Computed values

When In_Al in Al₇BN₈ [#8] (ordered-alloy cell, site 4b, N coordination number 4, mean interatomic distance to these N atoms 1.90 Å) is calculated with r²SCAN, the indium Bader net charge at a total defect charge of +2 is 1.57 e, the indium Bader net charge at a total defect charge of 0 is 1.54 e, the indium Bader net charge at a total defect charge of -1 is 1.23 e and the indium Bader net charge at a total defect charge of -2 is 0.71 e. When the electron-induced dipolar dissociation of gaseous GeHF₃ into H⁻ and GeF₃⁺ is calculated with CCSD(T)//ωB97X-D3(BJ) (remark: not checked against measurements), the 0 K thermochemical limit for the reaction is 13.03 eV. We ran r²SCAN on r²SCAN+rVV10 geometries on an isolated GaN(101̄0) slab of 6 cation planes built from the P6_3mc wurtzite phase (double-sided adsorption, 2 H₂O per side per (2×1) cell of 33 Å²) (remark: not checked against measurements; sensitive to the arrangement of H) and found that its size of the vacuum-level shift from one face to the other is 0.00 eV. We ran rev-vdW-DF2//r²SCAN+rVV10 on the reaction Ru(tmm)(CO)3 → Ru(tmm)(CO)2* + CO (Ru(tmm)(CO)3 = tricarbonyl(trimethylenemethane)ruthenium) at a full inhibitor layer of butanal (bound by butanal → C4H8O*; 0.9 per nm²) on non-crystalline Si₃N₄ with 4.3 surface NH₂ and 4.3 surface NH per square nanometer (1.16 nm² supercell) (remark: not checked against measurements; an unconfirmed saddle; its edge-sharing tetrahedra may be unusually reactive; one patch of a glass that a learned potential made; the slab has a lower form) and found that its transition-state energy relative to the separated reactants is 1.01 eV, its activation barrier from the adsorbed state is 1.64 eV and its shift of the transition-state energy by the inhibitor, inhibited less uninhibited surface, each at its best site is 0.02 eV.